DFT results

| crystal | symmetry | theory | result |
|---|---|---|---|
| monoclinic BiLaO3 | C2/c | r2SCAN | lanthanum 5d occupation number per atom 1.1; occupied La 5d band center relative to the valence band maximum -2.08 eV; lanthanum 4f occupation number per atom 0.2; occupied La 4f band center relative to the valence band maximum -1.06 eV; bismuth 6s occupation number per atom 1.6; occupied Bi 6s band center relative to the valence band maximum -7.80 eV |
| Ir3Sn4 | R-3m | r2SCAN | iridium 5d occupation number per atom 8.2; centroid of the occupied Ir 5d PDOS (EF = 0) -2.64 eV; tin 5s occupation number per atom 1.4; centroid of the occupied Sn 5s PDOS (EF = 0) -7.74 eV; tin 5p occupation number per atom 2.5; centroid of the occupied Sn 5p PDOS (EF = 0) -3.72 eV |
| triclinic VTl2LiBr6 | P-1 | r2SCAN+U+rVV10 | thallium 6s occupation number per atom 2.0; occupied Tl 6s band center relative to the valence band maximum -3.60 eV; thallium 6p occupation number per atom 0.8; vanadium 3d occupation number per atom 3.5; occupied V 3d band center relative to the valence band maximum -1.63 eV; bromine 4p occupation number per atom 5.4 |
| tetragonal AlPd12Sc3 | P4/mmm | r2SCAN | scandium 3d occupation number per atom 1.7; centroid of the occupied Sc 3d PDOS (EF = 0) -2.57 eV; palladium 4d occupation number per atom 9.3; centroid of the occupied Pd 4d PDOS (EF = 0) -2.76 eV; aluminum 3p occupation number per atom 1.9; centroid of the occupied Al 3p PDOS (EF = 0) -3.94 eV |
| monoclinic Ga2Zn3La | C2/m | r2SCAN | gallium 4s occupation number per atom 1.3; centroid of the occupied Ga 4s PDOS (EF = 0) -6.79 eV; gallium 4p occupation number per atom 3.0; centroid of the occupied Ga 4p PDOS (EF = 0) -2.82 eV |
| Zn7Ga3 | C2/m | r2SCAN | zinc 3d occupation number per atom 10; centroid of the occupied Zn 3d PDOS (EF = 0) -7.90 eV; gallium 4s occupation number per atom 1.6; centroid of the occupied Ga 4s PDOS (EF = 0) -6.60 eV; gallium 4p occupation number per atom 3.1; centroid of the occupied Ga 4p PDOS (EF = 0) -3.87 eV |
| C12H16Cl6N2O3 | P2/c | r2SCAN+rVV10 | nitrogen 2p occupation number per atom 3.9; occupied N 2p band center relative to the valence band maximum -7.32 eV; chlorine 3p occupation number per atom 5.2; occupied Cl 3p band center relative to the valence band maximum -2.10 eV |
| monoclinic xenon(II) fluoride nitrate | P21/c | r2SCAN+rVV10 | fluorine 2p occupation number per atom 5.5; occupied F 2p band center relative to the valence band maximum -2.70 eV |
| trigonal BiAgTeO6 | P-31c | r2SCAN | tellurium 5s occupation number per atom 0.8; centroid of the occupied Te 5s PDOS (EF = 0) -10.59 eV; tellurium 5p occupation number per atom 1.3; centroid of the occupied Te 5p PDOS (EF = 0) -6.33 eV; oxygen 2p occupation number per atom 4.9; centroid of the occupied O 2p PDOS (EF = 0) -3.57 eV |
| monoclinic Be2Ag2F7 | C2/m | r2SCAN | silver 4d occupation number per atom 9.6; occupied Ag 4d band center relative to the valence band maximum -1.64 eV; fluorine 2p occupation number per atom 5.6; occupied F 2p band center relative to the valence band maximum -4.05 eV |
| orthorhombic Al4Pt5Nb | Pmmm | r2SCAN | niobium 4d occupation number per atom 4.2; centroid of the occupied Nb 4d PDOS (EF = 0) -2.65 eV; platinum 5d occupation number per atom 9.0; centroid of the occupied Pt 5d PDOS (EF = 0) -4.49 eV; aluminum 3p occupation number per atom 2.2; centroid of the occupied Al 3p PDOS (EF = 0) -5.36 eV |
| cubic Cr4MnZnS8 | F-43m | r2SCAN | sulfur 3p occupation number per atom 4.8; occupied S 3p band center relative to the valence band maximum -3.16 eV |